{"compound": "NH4CuF3 (ammonium copper trifluoride)", "space_group": "Pna2_1, no. 33", "method": "DFT-r2SCAN", "atomic volume [Å^3/atom]": 7.8}
{"compound": "Y6Fe3Ni", "space_group": "Cm", "method": "DFT-r2SCAN", "magnetic moment [μ_B/atom]": 0.00}